Calculated properties

PW91 gives Hf2V intermetallic (P-6m2) a density of states within about 0.2 eV of the Fermi energy of 1.051 states/eV per atom and a mean carrier speed at the Fermi energy of 2.654 10⁵ m/s.
DFT (PBEsol) gives Ru2RhNiAl4 intermetallic (R-3m) a density of states within about 0.2 eV of the Fermi energy of 0.194 states/eV per atom.
revTPSS gives CaGa2 intermetallic (P63/mmc) ((0001) biaxial strain, ε = -1%) a density of states within about 0.2 eV of the Fermi energy of 0.139 states/eV per atom.
optB88-vdW gives AgCu5Sn2 (Pm) (remark: doubtful) a density of states within about 0.2 eV of the Fermi energy of 0.275 states/eV per atom.
DFT (PBEsol) gives Sn5Si2C3 (Cm) (at the lattice parameters of Ge5Si2C3) (remark: doubtful) a density of states within about 0.2 eV of the Fermi energy of 0.321 states/eV per atom.
DFT (LDA) gives diiron silicide (P63/mmc) (external pressure of 6 GPa) a density of states within about 0.2 eV of the Fermi energy of 1.287 states/eV per atom, a near-E_F spin polarization of -34.19 % and a largest single-site spin moment (m_max) of 1.621 Bohr magnetons.
DFT (PBE) predicts that gallium nitride (Ga4N) (Pm-3m) (at the lattice parameters of Ni4N) has a density of states within about 0.2 eV of the Fermi energy of 0.308 states/eV per atom.
DFT (PBEsol) gives MoCo2 (Fd-3m) a density of states within about 0.2 eV of the Fermi energy of 1.681 states/eV per atom, a near-E_F spin polarization of -17.50 %, a Voigt–Reuss–Hill shear modulus of 138.4 GPa, a Young's modulus E in the Hill approximation of 354.7 GPa, an elastic modulus C11 of 437.3 GPa and an elastic modulus C12 of 188.1 GPa.